At the r2SCAN+rVV10 level, AlNO4 (C2, no. 5) shows a theoretical density of 2.54 g/cm^3, a decomposition energy ΔE_d (compound minus competing phases) of 90 meV per atom and a cohesive energy per atom of 4.76 eV per atom.
At the DFT (r2SCAN) level, TiHfAg2O5 (P1, no. 1) shows a theoretical density of 7.14 g/cm^3, a decomposition energy ΔE_d (compound minus competing phases) of 93 meV per atom and a cohesive energy per atom of 5.78 eV per atom.
According to DFT (r2SCAN), Sr3Ca3Ti2Ge4O18 (P1) has a theoretical density of 5.31 g/cm^3, a decomposition energy ΔE_d (compound minus competing phases) of 47 meV per atom and a cohesive energy per atom of 5.69 eV per atom.
At the r2SCAN+U level, NaV(SO4)F2 (P21/c) shows a theoretical density of 3.22 g/cm^3 and a decomposition energy ΔE_d (compound minus competing phases) of 15 meV per atom.
At the DFT (r2SCAN) level, cubic Laves phase LaAl2 (Fd-3m) shows a theoretical density of 4.76 g/cm^3, a decomposition energy ΔE_d (compound minus competing phases) of -66 meV per atom, a cohesive energy per atom of 4.25 eV per atom and a total DOS at the Fermi energy of 0.62 per eV per atom. Experimentally, it has a density of 4.74 g/cm³ (X-ray density).
According to r2SCAN+U, MoCrF7 (P-1, no. 2) has a theoretical density of 3.97 g/cm^3 and a decomposition energy ΔE_d (compound minus competing phases) of 7 meV per atom.
At the DFT (r2SCAN) level, Mn3V3C (Fd-3m, no. 227) shows a theoretical density of 6.58 g/cm^3, a decomposition energy ΔE_d (compound minus competing phases) of 133 meV per atom, a cohesive energy per atom of 4.67 eV per atom and a total DOS at the Fermi energy of 0.51 per eV per atom.
According to r2SCAN+U+rVV10, Co2ClF3 (R-3m, no. 166) has a theoretical density of 3.84 g/cm^3 and a decomposition energy ΔE_d (compound minus competing phases) of 98 meV per atom.
At the r2SCAN+U level, RuAuLaO4 (Pmc21, no. 26) shows a theoretical density of 8.62 g/cm^3, a decomposition energy ΔE_d (compound minus competing phases) of 52 meV per atom and a total DOS at the Fermi energy of 0.03 per eV per atom.
According to DFT (r2SCAN), Pd3C2 (R-3m, no. 166) has a theoretical density of 10.06 g/cm^3, a decomposition energy ΔE_d (compound minus competing phases) of 274 meV per atom, a cohesive energy per atom of 5.23 eV per atom and a total DOS at the Fermi energy of 0.43 per eV per atom.
According to DFT (r2SCAN), AuCuAgNaS2 (I-4m2, no. 119) has a theoretical density of 6.41 g/cm^3, a decomposition energy ΔE_d (compound minus competing phases) of 84 meV per atom and a cohesive energy per atom of 3.29 eV per atom.
According to DFT (r2SCAN), MoMgO (P21/m, no. 11) (spin-paired calculation) has a theoretical density of 6.49 g/cm^3, a cohesive energy per atom of 5.19 eV per atom and a total DOS at the Fermi energy of 0.218 per eV per atom.
At the DFT (r2SCAN) level, SnPdCoSc (P4/nmm, no. 129) shows a theoretical density of 8.37 g/cm^3, a decomposition energy ΔE_d (compound minus competing phases) of 14 meV per atom, a cohesive energy per atom of 4.67 eV per atom and a total DOS at the Fermi energy of 0.33 per eV per atom.
At the r2SCAN+rVV10 level, Cr3CaRb3CsBr6Cl6 (R-3, no. 148) shows a theoretical density of 3.76 g/cm^3, a decomposition energy ΔE_d (compound minus competing phases) of 19 meV per atom and a cohesive energy per atom of 3.51 eV per atom.
At the r2SCAN+rVV10 level, LaBiPdS5 (P21) shows a theoretical density of 5.81 g/cm^3, a decomposition energy ΔE_d (compound minus competing phases) of 49 meV per atom and a cohesive energy per atom of 4.36 eV per atom.
At the r2SCAN+rVV10 level, Al2FeNiS5 (Cm, no. 8) shows a theoretical density of 3.62 g/cm^3, a decomposition energy ΔE_d (compound minus competing phases) of 47 meV per atom, a cohesive energy per atom of 4.52 eV per atom and a total DOS at the Fermi energy of 0.13 per eV per atom.
According to DFT (r2SCAN), ZrAlLaO5 (C2, no. 5) has a theoretical density of 6.09 g/cm^3, a decomposition energy ΔE_d (compound minus competing phases) of 69 meV per atom and a cohesive energy per atom of 7.02 eV per atom.
According to DFT (r2SCAN), W4Na2O13 (P-1, no. 2) has a theoretical density of 6.80 g/cm^3, a decomposition energy ΔE_d (compound minus competing phases) of 73 meV per atom and a cohesive energy per atom of 5.98 eV per atom.
At the r2SCAN+rVV10 level, SiSeF8 (P-1, no. 2) shows a theoretical density of 3.21 g/cm^3, a decomposition energy ΔE_d (compound minus competing phases) of 12 meV per atom and a cohesive energy per atom of 4.07 eV per atom.
At the DFT (r2SCAN) level, Mn2Si (P4/nmm) shows a theoretical density of 5.57 g/cm^3, a cohesive energy per atom of 3.98 eV per atom and a total DOS at the Fermi energy of 0.378 per eV per atom. When Mn2Si (phase not stated) is measured, the density is 6.2 g/cm³ (288 K).
At the r2SCAN+rVV10 level, AgLaSb2O5 (P21, no. 4) shows a theoretical density of 6.61 g/cm^3, a decomposition energy ΔE_d (compound minus competing phases) of 75 meV per atom and a cohesive energy per atom of 4.99 eV per atom.
At the DFT (r2SCAN) level, RhY6O12 (R-3, no. 148) shows a theoretical density of 5.39 g/cm^3, a decomposition energy ΔE_d (compound minus competing phases) of 30 meV per atom and a cohesive energy per atom of 6.57 eV per atom.
At the DFT (r2SCAN) level, Be2SiON2 (P63mc, no. 186) shows a theoretical density of 3.14 g/cm^3, a decomposition energy ΔE_d (compound minus competing phases) of 169 meV per atom and a cohesive energy per atom of 5.87 eV per atom.
According to r2SCAN+rVV10, HfMg2As (P4/nmm, no. 129) has a theoretical density of 6.00 g/cm^3, a decomposition energy ΔE_d (compound minus competing phases) of 199 meV per atom, a cohesive energy per atom of 3.74 eV per atom and a total DOS at the Fermi energy of 0.45 per eV per atom.
At the DFT (r2SCAN) level, NbAuSn2 (P-3) shows a theoretical density of 9.84 g/cm^3, a decomposition energy ΔE_d (compound minus competing phases) of 81 meV per atom, a cohesive energy per atom of 4.16 eV per atom and a total DOS at the Fermi energy of 0.44 per eV per atom.
At the r2SCAN+U level, RhFeO3 (R-3, no. 148) shows a theoretical density of 6.57 g/cm^3 and a decomposition energy ΔE_d (compound minus competing phases) of 45 meV per atom.
According to r2SCAN+U+rVV10, Li2CuO2 (Immm) has a theoretical density of 3.78 g/cm^3 and a decomposition energy ΔE_d (compound minus competing phases) of -44 meV per atom. When it is measured, the density is 3.68 g/cm³ (single crystal, X-ray diffraction).
According to r2SCAN+rVV10, GaPdS3 (C2/m, no. 12) has a theoretical density of 4.11 g/cm^3, a decomposition energy ΔE_d (compound minus competing phases) of 65 meV per atom and a cohesive energy per atom of 3.88 eV per atom.
According to r2SCAN+rVV10, Mn3Se2S (Cmc21, no. 36) has a theoretical density of 4.20 g/cm^3, a decomposition energy ΔE_d (compound minus competing phases) of 21 meV per atom and a cohesive energy per atom of 4.11 eV per atom.
According to DFT (r2SCAN), Zr4HfC4 (I4/m, no. 87) (spin-paired calculation) has a theoretical density of 7.55 g/cm^3, a cohesive energy per atom of 7.56 eV per atom and a total DOS at the Fermi energy of 0.237 per eV per atom.
According to r2SCAN+U, V3SeF7 (C2/c, no. 15) has a theoretical density of 3.70 g/cm^3 and a decomposition energy ΔE_d (compound minus competing phases) of 58 meV per atom.
According to DFT (r2SCAN), Sc2MgS4 (C2/m, no. 12) has a theoretical density of 2.98 g/cm^3 and a cohesive energy per atom of 5.05 eV per atom.